Calculated properties

We ran scalar-relativistic Hartree-Fock on the isolated neutral Na–Ba diatomic system (lowest electronic state found, unrestricted calculation) (remark: unlike r2SCAN's) and found that its net number of unpaired spins (0.4 Å apart) is 3, its net number of unpaired spins (0.8 Å apart) is 3 and its net number of unpaired spins (1 Å apart) is 3.
When the isolated neutral Nb–Tc diatomic system (lowest electronic state found, relative to the separated-atom limit) is calculated with scalar-relativistic CCSD(T) (remark: not checked against measurements; less sure, as one determinant describes the pair poorly), the interaction energy (1.1 Å apart) is 103.0 eV, the interaction energy (1.2 Å apart) is 58.81 eV, the interaction energy (1.3 Å apart) is 31.84 eV, the interaction energy (1.4 Å apart) is 15.34 eV, the interaction energy (1.5 Å apart) is 5.384 eV and the interaction energy (1.6 Å apart) is -0.209 eV.
When scission of surface-bound Mo(C6H6)(CO) into surface-bound Mo(C6H6) and CO on Mo(110) predosed with O to 8.0 atoms/nm² (1.12 nm² surface supercell) is calculated with RPBE//rev-vdW-DF2 (remark: this method puts whole depositions too far uphill; the layer rearranges into a higher form than its reference, and a lower one may exist), the reaction energy (each species adsorbed separately) is 0.35 eV.
When gaseous Ru(allyl)2(cod) (name: bis(allyl)(1,5-cyclooctadiene)ruthenium) is calculated with ωB97M-V//ωB97X-D3(BJ) (remark: the ion is at best metastable), the C 2p share of the extra electron's orbital in the rearranged anion is 47 %, the Ru 4d share of the extra electron's orbital in the rearranged anion is 41 % and the root-mean-square radius of the extra electron's orbital in the rearranged anion is 2.1 Å.
We ran binary-encounter-Bethe (BEB) theory on Hartree-Fock orbitals with an ωB97M-V threshold on gaseous [Al(NMe2)3]2 (name: tris(dimethylamido)aluminium dimer) (remark: not checked against measurements) and found that its electron-impact ionization rate coefficient (Maxwellian electrons, kT = 2 eV) is 1.6e-15 m³/s, its electron-impact ionization rate coefficient (Maxwellian electrons, kT = 3 eV) is 1.1e-14 m³/s, its electron-impact ionization rate coefficient (Maxwellian electrons, kT = 5 eV) is 6.4e-14 m³/s and its electron-impact ionization rate coefficient (Maxwellian electrons, kT = 10 eV) is 3.4e-13 m³/s.
When the gas-phase electron-impact dissociative ionization e + HfF4(NH3) → HfF4⁺ + NH3 + 2e is calculated with B2GP-PLYP-D3(BJ)//ωB97X-D3(BJ) (remark: not checked against measurements), the thermochemical threshold energy at 0 K is 15.31 eV.
We ran rev-vdW-DF2 on the reaction AlH(CH2CHCH2)* → AlH* + CH2CHCH2* on Al/Rh-terminated RhAl(110) and found that its Al-C distance in the transition state (breaking bond) is 3.06 Å, its magnitude of the transition state's imaginary frequency (rigid slab) is 81 cm-1, its net Bader charge on the adsorbate in the transition state is 0.04 e and its zero-point correction to the forward barrier is -0.06 eV.
We ran transition-state theory on rev-vdW-DF2//r2SCAN+rVV10 on tetraisopropoxohafnium adsorbed on a full inhibitor layer of acetic acid (bound by AcOH → C2H3O2* + ½ H2; 7.4 per nm²), less one molecule per cell, on clean (110) surface of tungsten (surface cell area 1.48 nm², p = 10 Pa) (remark: not checked against measurements; with estimated vibrations) and found that its log10 of the equilibrium fractional coverage by the intact molecule, ignoring reactions (250 °C) is -10.7.
We ran PBE0-D3(BJ)//ωB97X-D3(BJ) on the gas-phase dissociation Rh(CO)3(NO) → Rh(CO)3 + NO (remark: not checked against measurements) and found that its bond dissociation energy at 0 K is 1.45 eV.
When Si on C's site next to interstitial C in 4H-SiC in P63mc (4H polytype, charge 0, C1 symmetry, local vibrational mode: the highest of 3, mainly a stretch of C-C) is calculated with HSE06 at r2SCAN's lattice, the harmonic wavenumber is 1279 cm-1.
We ran DD-RSH-CAM on a Hf-for-Zn substitution in zinc telluride (ZnTe) in F-43m, cubic and found that its highest stable charge is 2 e.
When a vacancy on the N sublattice of hexagonal gallium nitride (charge state +3) is calculated with GGA-PBEsol (remark: a lower structure may have been missed; this charge state may not be the stable one), the distance from the vacant site to Ga (the 3 nearest Ga) is 2.31 Å and the distance from the vacant site to Ga (the 4th nearest Ga) is 2.40 Å.
We ran transition-state theory on ωB97M-V//r2SCAN+rVV10 on the reaction O-H* + Ru(tmm)(CO)3 → O-Ru(CO)3(tmm·H)* (Ru(tmm)(CO)3 = tricarbonyl(trimethylenemethane)ruthenium) at a full inhibitor layer of butanoic acid (bound by nPrCOOH + OH* → C4H7O2* + H2O; 3.4 per nm²) on amorphous SiO2 with 4.1×10¹⁴ OH/cm² (surface cell area 1.45 nm², p = 10 Pa) (remark: not checked against measurements; an unconfirmed saddle; one patch of a glass that a learned potential made; the slab has a lower form; with estimated vibrations) and found that its log10 of the rate constant of the reaction from the adsorbed state in s⁻¹ (250 °C) is -4.4.
We ran r²SCAN on Nb substituting for Ru at the (112) antiphase boundary in ruthenium aluminide (RuAl) in Pm-3m, cubic (displacement vector 1/2[11-1], after lateral displacement from the ideal structure) (remark: not checked against measurements) and found that its segregation energy (on the site nearest the fault plane, negative if bound) is -0.976 eV.
When F2 adsorbed on bare Ir(111) (coverage 0.98 per nm², reacted: split into 2 × F (on Ir), 1 F-F bond opened) is calculated with vdW-DF2 (remark: the same calculation in r2SCAN+rVV10 missed its lab check), the reactive adsorption energy from the gas (negative if exothermic) is -4.97 eV.
We ran rev-vdW-DF2 with spin-orbit coupling on a WSe2–MoSe2 bilayer stacked AbA–CbC with the upper MoSe2 layer rotated in plane by 180° (site order bottom to top, uppercase = anion, coherently strained layers, symmetric double-gate doping, Tel = 300 K, fixed ions) (remark: not checked against measurements) and found that its electronic free energy relative to AbA BaB stacking with 3×10¹³ holes per cm² is 25.35 meV per unit cell, its electronic free energy relative to AbA BaB stacking with 1×10¹³ holes per cm² is 25.20 meV per unit cell, its electronic free energy relative to AbA BaB stacking with 0.3×10¹³ holes per cm² is 25.23 meV per unit cell, its electronic free energy relative to AbA BaB stacking with no carriers is 25.26 meV per unit cell, its electronic free energy relative to AbA BaB stacking with 0.3×10¹³ electrons per cm² is 25.38 meV per unit cell and its electronic free energy relative to AbA BaB stacking with 1×10¹³ electrons per cm² is 25.64 meV per unit cell.
We ran LDA on monoclinic (P21/c) HfO2 with Al on 6.25% of the cation sites and Ta on 6.25% of the cation sites (stress-free, one quasi-random Hf28Al2Ta2O64 cell) (remark: not checked against measurements) and found that its energy relative to the polar Pca21 phase is -51.8 meV per formula unit.
When a freestanding 0.68-nm-thick (110)-oriented thin film of tungsten disilicide (WSi2) in I4/mmm, tetragonal (thickness: 3 atomic layers, top-side adsorbate: ordered F at 5.6 atoms/nm², temperature: 300 K, transport direction: [1-1-1]) is calculated with RPBE on rescaled r2SCAN geometries (remark: not checked against measurements), the ballistic conductance per width (Fermi level shifted by -0.2 eV) is 3.48 G₀/nm, the ballistic conductance per width (Fermi level shifted by -0.1 eV) is 5.15 G₀/nm, the ballistic conductance per width (Fermi level shifted by +0.1 eV) is 4.36 G₀/nm and the ballistic conductance per width (Fermi level shifted by +0.2 eV) is 4.10 G₀/nm.
We ran r2SCAN+rVV10 on GaMe3 adsorbed on Si(100)-(2×1), with one H on each dimer atom (molecular adsorbate, areal density 0.85 nm⁻²) (remark: at best metastable, as a reacted form is lower in r2SCAN+rVV10) and found that its deformation energy of the surface is 0.02 eV, its deformation energy of the adsorbate is 0.02 eV, its interaction energy of the deformed adsorbate and surface is -0.51 eV and its nonlocal dispersion term of the adsorption energy is -0.30 eV.
We ran r2SCAN-D4//ωB97X-D3(BJ) on the gas-phase dissociative electron attachment e⁻ + Si(nPr)F2 → Si(nPr)F⁻ + F (remark: not checked against measurements) and found that its thermochemical threshold energy at 0 K is 4.78 eV.
When substitutional Cl on the O site in amorphous In-Ga-O (In:Ga = 2:1) (O site, original bond lengths 1.85 Å (Ga), 2.07 Å (In), 2.11 Å (In), Fermi energy at the CBM, relative to ½Cl2 and ½O2) is calculated with HSE06 (relaxed in HSE06) (remark: a learned potential made the glass; not checked against measurements; one site in one model; may include the glass's own relaxation), the formation energy (charge +1) is 1.91 eV and the formation energy (charge -1) is 4.89 eV.
We ran LDA on lanthanum-doped wurtzite Al0.67Sc0.33N (8.33% of cation sites) (stress-free, one Al28Sc16La4N48 SQS, most favourable unconstrained ferroelectric reversal path identified in a cell of 48 f.u.) (remark: not checked against measurements) and found that its switching barrier is 58.0 meV per formula unit.
When polar orthorhombic (Pca21) Hf0.5Zr0.5O2 with Sc on 6.25% of the cation sites and compensating vacancies on 1.56% of the O sites (clamped to the polar phase's (001) plane at -3% biaxial strain, in its own lowest orientation, one quasi-random Hf15Zr15Sc2O63 cell) is calculated with HSE06 on r2SCAN+rVV10 geometries (remark: not checked against measurements), the calculated band gap (counting any defect levels) is 5.06 eV.
When an In atom (neighbours O at 2.02, 2.09, 2.10 and 2.16 Å; nearest metal In at 3.23 Å; 2.33 Å from the defect) at an O vacancy (charge +1; the missing O was bonded to 3 In and 1 Ga; nearest metals In at 2.0 Å, In at 2.3 Å, In at 2.5 Å, Ga at 2.7 Å and Zn at 3.5 Å) in amorphous InGaZnO4 of low density (4.75 g/cm³) is calculated with r²SCAN (remark: not checked against measurements; a learned potential made the glass; this method's Ga and In couplings were 30 to 70% too small in two measured radicals; the isotropic part lacks core polarization; this form is never the stable one in HSE06), the isotropic ¹¹⁵In hyperfine coupling is 533 MHz, the principal ¹¹⁵In hyperfine value (smallest in size) is 510 MHz, the principal ¹¹⁵In hyperfine value (middle in size) is 513 MHz and the principal ¹¹⁵In hyperfine value (largest in size) is 574 MHz.
We ran r2SCAN+rVV10 on an MFM capacitor at V = 0 (film: Pca21 Hf0.5Zr0.5O2 (001), both electrodes: W (110)) (8 cation planes thick, ordered alloy, bcc W strained to fit the film, abrupt single-domain model, polarization counted from cubic fluorite, with W in place of all the outermost cations and 1 O added for each outermost cation at its top interface, polarized away from the top interface, planes counted from the interface that the polarization points away from) (remark: not checked against measurements; the film became distorted at an interface) and found that its density of states at the Fermi level in cation plane 1 is 0.74 per eV per cation, its density of states at the Fermi level in cation plane 2 is 0.015 per eV per cation, its density of states at the Fermi level in cation plane 3 is 0.0010 per eV per cation, its density of states at the Fermi level in cation plane 4 is 6.9e-05 per eV per cation, its density of states at the Fermi level in cation plane 5 is 5.3e-05 per eV per cation and its density of states at the Fermi level in cation plane 6 is 0.00060 per eV per cation.
When the aqueous conversion of Hf(OH)4(H2O)2, NCS⁻ and H⁺ into Hf(NCS)(OH)3(H2O)2 plus H2O (ligand, in any protonation state: thiocyanate) is calculated with ωB97M-V/SMD//B3LYP-D4 with no outer waters and a literature proton hydration energy (remark: not checked against measurements, and ωB97M-V/SMD's mean absolute error on binding constants is 8.1 log units), the log10 of the equilibrium constant at 25 °C is 8.0 and the standard Gibbs energy of reaction at 25 °C is -45.4 kJ/mol.
When a freestanding ZrO2 membrane with (010) faces and 6 cation layers, derived from the polar oIII polymorph (Pca2_1) (c as the polar axis, biaxial strain of +1.5%, no adsorbates) is calculated with HSE06 on r2SCAN+rVV10 geometries (remark: this method missed its lab check; it may have no barrier to the lower form; only metastable; the k-mesh can miss a band edge), the ionisation energy (from the bulk band edge, mean of both faces) is 8.52 eV.
We ran GGA-PBEsol on wurtzite-type AlN containing Hf at 6.25% of cation sites and charge-balancing cation vacancies at 2.08% of cation sites ((0001) growth plane, +2% biaxial strain, disorder represented by a single quasi-random Al44Hf3N48 supercell) (remark: not checked against measurements) and found that its lattice constant a is 3.210 Å and its lattice constant c is 4.922 Å.
We ran optB88-vdW//rev-vdW-DF2 on the surface reaction Al(C2H5)3Cl_ads → Al(C2H5)2Cl_ads + C2H5_ads at the Al/Sc-terminated (111) surface of Al3Sc (remark: the same calculation in rev-vdW-DF2 missed its lab check) and found that its activation barrier from the adsorbed reactant is 0.49 eV.
When the Ni self-interstitial diffusing along a grain boundary in CsCl-type NiAl (Σ5 symmetric tilt, (210) plane, [001] axis) is calculated with RPBE (remark: not checked against measurements), the migration barrier (along [001]) is 0.41 eV, the migration barrier (along [1-20]) is 1.11 eV, the migration barrier in the easiest direction minus the bulk's is 0.23 eV and the migration barrier in the easiest direction minus the bulk's, plus the segregation energy is -2.51 eV.
When CH3F adsorbed on the hydroxylated (0001) surface of α-Al2O3, with 15.3 bridging OH groups per nm² (molecular adsorbate, areal density 0.73 nm⁻²) is calculated with r2SCAN+rVV10, the deformation energy of the surface is 0.02 eV, the deformation energy of the adsorbate is 0.00 eV, the interaction energy of the deformed adsorbate and surface is -0.36 eV, the nonlocal dispersion term of the adsorption energy is -0.12 eV, the zero-point energy change on adsorption is 0.03 eV and the highest harmonic wavenumber of the adsorbate is 3137 cm-1.
When the reaction AlH2(N(CH3)2)* → AlH(N(CH3)2)* + H* on Al-terminated γ-TiAl(110) is calculated with harmonic transition-state theory on r2SCAN+rVV10//rev-vdW-DF2 (remark: the same calculation in rev-vdW-DF2 missed its lab check on barriers; the saddle is mainly another motion than the bond's breaking; the slab's lower magnetic state isn't used), the log10 of the forward rate constant in s⁻¹ (200 °C) is 11.5, the log10 of the forward rate constant in s⁻¹ (300 °C) is 11.8, the log10 of the forward rate constant in s⁻¹ (400 °C) is 11.9, the log10 of the backward rate constant in s⁻¹ (300 °C, per site at unit coverages) is 7.1 and the log10 of the reaction probability per collision from the gas (300 °C) is 0.0.